formula & symmetry & method & lowest optical phonon at the zone centre (negative if imaginary) [cm⁻¹] \\
\hline
tetragonal Cs2H5In & P4/mmm & r2SCAN & 44.70 \\